Computed values

According to harmonic transition-state theory on optB88-vdW//rev-vdW-DF2, the loss of O from cyclo[CH(O)CHCHCHCHCH](a) to yield C6H6(a) + O(a) on Ru(10-15) (remark: the same calculation in rev-vdW-DF2 missed its lab check on barriers) has a log10 of the forward rate coefficient in s⁻¹ at 200 °C of 8.7, a log10 of the forward rate coefficient in s⁻¹ at 300 °C of 9.5, a log10 of the forward rate coefficient in s⁻¹ at 400 °C of 10.1 and a base-10 logarithm of the per-site reverse rate constant in s⁻¹ at 300 °C and unit coverages of -3.9. At the harmonic transition-state theory on r²SCAN+rVV10//rev-vdW-DF2 level, the reaction RhO(hfac)* → Rh(hfac)* + O* on Rh(111) (hfac: hexafluoroacetylacetonate) (remark: the same calculation in rev-vdW-DF2 missed its lab check on barriers; the slab's lower magnetic state isn't used) shows a log10 of the forward rate coefficient in s⁻¹ at 200 °C of 7.5, a log10 of the forward rate coefficient in s⁻¹ at 300 °C of 8.5, a log10 of the forward rate coefficient in s⁻¹ at 400 °C of 9.2 and a base-10 logarithm of the per-site reverse rate constant in s⁻¹ at 300 °C and unit coverages of 9.7. According to harmonic transition-state theory on rev-vdW-DF2, *MoO2I2 + *B → *MoO2I + *BI on Mo(321) (remark: this method missed its lab check on barriers; only an estimate, as no saddle converged) has a log₁₀(k1/s⁻¹), forward step, per site with θ = 1 for each adsorbed reactant, T = 200 °C of -1.2, a log₁₀(k1/s⁻¹), forward step, per site with θ = 1 for each adsorbed reactant, T = 300 °C of 1.3 and a log₁₀(k1/s⁻¹), forward step, per site with θ = 1 for each adsorbed reactant, T = 400 °C of 3.2.